Computed values

GeSi2N4 (P21/m), aluminum substituting for germanium (Al_Ge), 1/4 substitution by PBEsol (remark: doubtful) → M_tot per cell 0.282 Bohr magnetons, maximum site-projected spin moment 0.106 Bohr magnetons
ilmenite-type ZnGeO3 (R-3), Cr substituting for Ge, 25% Cr by r²SCAN → M_tot per cell 2 Bohr magnetons, maximum site-projected spin moment 2.205 Bohr magnetons
ordered Sc0.5Al0.5N (P3m1), silicon substituting for aluminum (Si_Al) (site 2 of 3), Si doping level: 16.7% by HSE06 (remark: doubtful) → M_tot per cell 0.498 Bohr magnetons, maximum site-projected spin moment 0.109 Bohr magnetons
Al3GaIn2N6 (Cm), neutral aluminum interstitial (Al_i), 36-atom supercell by PBEsol (remark: doubtful) → M_tot per cell 0.481 Bohr magnetons, maximum site-projected spin moment 0.082 Bohr magnetons
BP (P63/mmc), neutral vacant boron site (Va_B), 48-atom supercell by rVV10 (remark: doubtful: the moment doesn't fit the electron count, so bands are partly filled on this k-mesh) → M_tot per cell 2.775 Bohr magnetons, maximum site-projected spin moment 0.190 Bohr magnetons
AuCa2As (Immm), neutral vacant arsenic site (Va_As), biaxially strained by -3% in the (110) plane (ordered-cell indices), supercell of 32 atoms by PBEsol (remark: doubtful) → M_tot per cell 0.124 Bohr magnetons, maximum site-projected spin moment 0.002 Bohr magnetons
fluorite CaF2, neutral vacant calcium site (Va_Ca), 48-atom supercell by LDA → M_tot per cell 2 Bohr magnetons, maximum site-projected spin moment 0.176 Bohr magnetons
Al5GaN6 (R3), neutral vacant aluminum site (Va_Al) (site 1 of 3), 48-atom supercell by revPBE+D3(BJ) → M_tot per cell 3 Bohr magnetons, maximum site-projected spin moment 0.704 Bohr magnetons
Hg6S3Se2Te (P3m1), phosphorus substituting for sulfur (P_S) (site 3 of 3), P doping level: 16.7% by PBEsol+D3(BJ) (remark: doubtful) → M_tot per cell 0.237 Bohr magnetons, maximum site-projected spin moment 0.036 Bohr magnetons
YLaP2O8 (I-4m2), germanium substituting for phosphorus (Ge_P) (site 1 of 2), Ge doping level: 25% by PBE → M_tot per cell 0.995 Bohr magnetons, maximum site-projected spin moment 0.107 Bohr magnetons
phenacite-type Ge3N4, neutral vacant nitrogen site (Va_N) (site 2 of 2), 28-atom supercell by AM05 (remark: doubtful) → M_tot per cell 0.379 Bohr magnetons, maximum site-projected spin moment 0.092 Bohr magnetons
Al6PAs3Sb2 (Pmm2), neutral vacant arsenic site (Va_As) (site 2 of 3), 24-atom supercell by SCAN (remark: doubtful) → M_tot per cell 0.333 Bohr magnetons, maximum site-projected spin moment 0.026 Bohr magnetons
TiBaO3 (Pmm2), nitrogen substituting for oxygen (N_O) (site 2 of 3), biaxial ε_∥ = +0.8% on (100), doping level 1/24 by LDA+U → M_tot per cell 1 Bohr magnetons, maximum site-projected spin moment 0.672 Bohr magnetons
VOCl (Pmmn), Se substituting for Cl, under +1.5% of biaxial strain in the (001) plane, 12.5% Se by vdW-DF-C09 → M_tot per cell 15 Bohr magnetons, maximum site-projected spin moment 1.972 Bohr magnetons
ordered Sn0.25Si0.75 (R3m), magnesium substituting for silicon (Mg_Si) (site 2 of 6), 1/24 substitution by WC (remark: doubtful: a missing or small moment may come from starting with too little spin, or none) → M_tot per cell 0.000 Bohr magnetons, maximum site-projected spin moment 0.000 Bohr magnetons
ordered GaSe0.75S0.25 (P3m1), iodine substituting for selenium (I_Se) (site 1 of 3), I doping level: 8.33% by PBE+D3(BJ) (remark: doubtful) → M_tot per cell 0.111 Bohr magnetons, maximum site-projected spin moment 0.005 Bohr magnetons